[CHGNet 0.3.0 (machine-learned potential)] Be₂HgZnSe₄ (space group No. 8): average volume per atom = 21.4 A^3/atom
[PBEsol] LaRu₂SiAs (space group No. 107), neutral As vacancy defect (VAs), pure-element reservoirs, 25-atom supercell: formation energy E_f = 4.72 eV
[r²SCAN] (010)-oriented In₃SbS₆ surface (space group No. 11), 3.8-Å-thick slab: electron affinity χ = 4.09 eV
[HSE06] (001)-oriented Ni₄InSn₆ surface (space group No. 121), 4.7-Å-thick slab: density of states within about 0.2 eV of the Fermi energy = 0.380 states/eV per atom
[r²SCAN+D3(BJ)] CaSb₂F₁₂ (space group No. 5), two-dimensional crystal, layer number N = 1: electron affinity χ = 5.24 eV
[vdW-DF-C09] LaY4Bi4Sb (space group Immm) (remark: doubtful: it includes the strain energy of another functional's geometry): ΔE_mix vs. Immm La₅Bi₄Sb and Immm Y₅Bi₄Sb = 10.14 meV per atom
[r²SCAN] (101)-oriented Ta₂Al surface (space group No. 140), 13.9-Å-thick slab: density of states within about 0.2 eV of the Fermi energy = 0.738 states/eV per atom
[HSE06] LuSi₂TaO₈ (space group No. 119): calculated maximum gap around the Fermi energy = 5.208 eV, calculated ε(lowest unoccupied) − ε(highest occupied) = 5.208 eV
[r²SCAN] (101)-oriented Mn₅Fe₂Ni₃ surface (space group No. 123), 11.2-Å-thick slab: workfunction = 3.98 eV
[PBEsol] Pt3Si (space group Pnma), (100) surface, 11.0 Å film: surface formation energy = 1.96 J m-2
[WC] Zr3In2Al (space group P4/mmm), Tl substituting for Al, 1 in 4: density of states within about 0.4 eV of the Fermi energy = 0.702 states/eV per atom
[r²SCAN] TiTaMn, (110)-oriented film, slab thickness of about 11 Å: workfunction = 4.55 eV